First-principles data

| formula | symmetry | case | theory | mean distance to the nearest neighbour [Å] | distance between the film's outermost nuclei [Å] | shortest distance between two atoms [Å] |
|---|---|---|---|---|---|---|
| (100) Zr2N surface | P4_2/mnm | d_slab = 8.1 Å | PBEsol | 2.211 | 6.922 | 2.124 |
| HfZrO4 | I-4m2 | (100) surface, 6.0 Å film | PBEsol | 1.983 | 4.829 | 1.903 |
| (110) Hf2CN surface | P4/mmm | d_slab = 4.6 Å | PBEsol | 2.193 | 2.364 | 2.149 |
| (100) MnP-type nickel monogermanide surface | - | d_slab = 5.3 Å | PBEsol | 2.329 | 4.655 | 2.294 |